DFT results

When MgNbSb (P4/nmm) is calculated with MS-B86bl, the volume is 21.5 Å³/atom.
We ran HSE06 hybrid DFT on Ra2ZnWO6 (Fm-3m) and found that its volume is 14.0 Å³/atom.
We ran LDA+U on Ti2La2O7 (C2/m, No. 12) (remark: doubtful) and found that its mean electron mass is 2.76 m_e.
We ran PET-MAD-S 1.6 (machine-learned potential) on Hg3MgS4 (P-4m2, No. 115) and found that its lowest optical phonon at the zone centre (negative if imaginary) is 21.85 cm⁻¹, its mean lattice thermal conductivity at 300 K is 1.191 W/(m K), its lattice thermal conductivity across the c axis at 300 K is 1.402 W/(m K), its lattice thermal conductivity along the c axis at 300 K is 0.770 W/(m K) and its mean lattice thermal conductivity at 300 K with a single isotope of each element is 1.211 W/(m K).
We ran PBEsol+U+SOC on CoNiTe2O2 (P4mm) and found that its net moment is 0.61 μB/atom.
We ran HSEsol on CuMg (P4/mmm, No. 123) (at the lattice parameters of MgNi) and found that its lowest optical phonon at the zone centre (negative if imaginary) is 286.6 cm⁻¹.
When Al2PtZr6 (P-62m, No. 189) is calculated with PET-OMAD-S (machine-learned potential), the shear modulus (Hill average) is 46.06 GPa, the Young's modulus (Hill average) is 120.1 GPa, the elastic constant C11 is 170.3 GPa, the elastic constant C12 is 72.01 GPa, the elastic constant C13 is 77.54 GPa and the elastic constant C33 is 129.1 GPa.
We ran SOGGA11 on Pt2MgSi2 (C2/m, No. 12) and found that its volume is 16.7 Å³/atom.
Experiment gives unstrained ZnO (P63mc) a band gap of 3.2 eV (300 K). When ZnO (R3m, No. 160) (+3% strain applied along the [0001] axis) is calculated with HSE06 hybrid DFT, the calculated smallest direct gap is 2.365 eV.
We ran r2SCAN meta-GGA on CaBaO2 (P6_3/mmc, No. 194) (remark: without LO-TO splitting) and found that its top optical phonon is 498 cm-1.
We ran MACE-MPA-0 (machine-learned potential) on HgPb2I3Cl (Cm) and found that its energy of formation is -0.80 eV/atom.
When AlZnMgCa (F-43m, No. 216) is calculated with PET-MAD-S 1.6 (machine-learned potential), the shear modulus (Hill average) is 20.46 GPa, the Young's modulus (Hill average) is 52.85 GPa, the elastic constant C11 is 59.17 GPa, the elastic constant C12 is 33.72 GPa, the elastic constant C44 is 28.14 GPa and the Poisson's ratio (Hill average) is 0.291.
When unstrained GeO2 (rutile, P42/mnm) is measured, the highest zone-centre phonon is 870 cm⁻¹ (single crystal, B2g, Raman). When rutile GeO2 ([001], [110] shear strain component = +2.25%) is calculated with PET-OMat-S+D3(BJ) (machine-learned potential) (remark: without LO-TO splitting), the top optical phonon is 802 cm-1.
When Zn3Cd4S6Se (R3m, No. 160) (+0.5% (0001) biaxial strain) is calculated with Stillinger-Weber (force field), the lowest optical phonon at the zone centre (negative if imaginary) is 35.30 cm⁻¹.
We ran r2SCAN+D3(BJ)-ATM on RuRb4O4 (C2/m, No. 12) ([100], [010] shear strain component = +2.25%) and found that its largest spin moment on one atom is 1.125 μB, its energy relative to the unstrained cell is 0.289 meV/atom and its shear stress is 0.197 GPa.
When Sn3Si3N8 (R-3m) is calculated with r2SCAN meta-GGA, the volume is 10.6 Å³/atom.